Compound; Symmetry; Theory; Theoretical bandgap energy [eV]
Rb₂Na₂IrO₄; No. 14; HSE06 hybrid DFT; 2.53